First-principles data

r2SCAN run on (112̄0) BFe₆Ga₂ surface (P6̄2m) finished: surface energy σ = 1.98 J/m²
r²SCAN+rVV10 run on (0001) Ag₃BiTe₄ surface (R3m) finished: surface energy σ = 0.25 J/m²